- ordered Ga0.875Al0.125As in F-43m, substitutional rhodium on the aluminum site, an ordered alloy: r2SCAN distance from the Rh atom to its nearest neighbour, As (charge +2) 2.37 Å, displacement of the Rh atom from the lattice site (charge +2) 0.05 Å, distance from the Rh atom to its nearest neighbour, As (charge +1) 2.39 Å, displacement of the Rh atom from the lattice site (charge +1) 0.00 Å, distance from the Rh atom to its nearest neighbour, As (charge -2) 2.39 Å, displacement of the Rh atom from the lattice site (charge -2) 0.11 Å